Calculated properties

F4LiO2Tc [P-42_1m, No. 113] was studied in HSE06, where its calculated Eg equals 4.18 eV.

Hg2SeO2F2 [P2/c] was studied in r²SCAN+D4, where its ρ_calc equals 7.37 g/cm^3 and its E_hull (compound itself excluded from the hull) equals 22 meV atom⁻¹.

Within r²SCAN+rVV10, ClNbTe [R3m, No. 160] is found to have a ρ_calc of 5.97 g/cm^3, an E_hull (compound itself excluded from the hull) of 51 meV atom⁻¹ and a cohesive energy of the solid of 4.55 eV/atom.

Within DD-r²SCANH with spin-orbit coupling, NaIrCdH6 [F-43m] is found to have an excess of the smallest direct bandgap over the fundamental bandgap at the DD-r2SCANH level of 0.31 eV.

Li3S4V [I-42m, No. 121] was studied in r²SCAN+rVV10, where its calculated Kane parameter Ep for the transition across the lowest direct bandgap equals 0.17 eV.

Within r²SCAN+rVV10, AlAs2K2Na [Ibam, No. 72] is found to have a pressure derivative of the average refractive index (dn/dP) of -7.97 10⁻³ per GPa, a highest photoelastic stress coefficient of 28.96 per TPa, a largest longitudinal-mode acousto-optic figure of merit of 15.31 10⁻¹⁵ s³/kg and a maximum Brillouin figure of merit n⁷p²/(ρv) of 69.2 10⁻⁹ m² s/kg.

Rb2Te2 [Immm] was studied in r²SCAN+rVV10, where its atomic volume equals 48.3 Å³ per atom.

As2BaLi2Zn [P2_1/c, No. 14] was studied in r²SCAN+rVV10, where its net spin moment equals 0.00 μB/atom.